Simulation summary

According to RPBE//rev-vdW-DF2, Si2H6* → SiH3SiH2* + H* on Cu(111) (remark: not checked against measurements; an adsorbate has partly split) has a reaction energy (each species adsorbed separately) of -0.07 eV.
At the r²SCAN+rVV10 level, the reaction O-H* + HfI4 → O-HfI3* + HI at a full inhibitor layer of butanethiol (bound by BuSH + OH* → C4H9S* + H2O; 3.3 per nm²), less one molecule per cell, on amorphous HfO2 with 6.7×10¹⁴ OH/cm² (surface cell area 1.19 nm²) (remark: not checked against measurements; one patch of a glass that a learned potential made; the separated products may be too high) shows a reaction energy (from the separated reactants to the separated products) of -0.51 eV.
According to r²SCAN+rVV10//rev-vdW-DF2, the dissociation of adsorbed cyclo[C(CH2CH3)(SiCl)CHCHCHCH] into adsorbed EtCp and SiCl on the Si-terminated IrSi(011) surface (lattice parameters b < a < c) (remark: not checked against measurements) has a reaction energy (each species adsorbed separately) of 0.17 eV.
At the ωB97M-V//r²SCAN+rVV10 with a CCSD(T) cluster correction level, the reaction O-H* + O-AlCl2* → (O)2AlCl* + HCl (later ligand exchange; following O-H* + AlCl3 → O-AlCl2* + HCl; the grafted Al is bonded to one O and one OH of the surface) on amorphous SiO2 with 4.1 OH per nm² (1.45 nm² cell) (remark: not checked against measurements; one patch of a glass that a learned potential made; other bonds change too) shows a reaction energy (to the separated products) of 1.78 eV, a reaction energy (to the adsorbed products, before desorption) of 1.06 eV and a desorption energy of the gaseous product of 0.72 eV.